Calculated properties

We ran DFT (PBE) on a (110)-oriented film of intermetallic CaLaCd2 (~11 Å thick, outermost Ca replaced by Y) and found that its density of states N(E) averaged over approximately E_F ± 0.2 eV is 0.998 states/eV per atom. We ran LAK on ordered In0.5Al0.25Ga0.25Sn2P in P-6m2, #187 (remark: doubtful: it includes the strain energy of another functional's geometry) and found that its formation energy is 0.27 eV atom⁻¹. We ran TPSS on the (110) surface of Li3As in Fm-3m (19.5 Å film) and found that its ionization potential (IP) is 3.96 eV. When a neutral As-on-Sn antisite in ZnSnAsSb in R3m (28-atom cell, from the pure elements) is calculated with DFT (PBEsol), the E_f is 0.65 eV.